DFT results

According to hybrid DFT (HSE06), Ti2Co3Ni4Al5 (P4mm) has an electronic DOS in a window of about ±0.4 eV centered on the Fermi energy of 0.379 states/eV per atom. At the rVV10 level, a germanium-for-selenium substitution (Ge_{Se}) (site 2 of 4) in 4Hc-TaSe2 (P6_3mc) (4.17% Ge) shows an electronic DOS in a window of about ±0.4 eV centered on the Fermi energy of 0.684 states/eV per atom.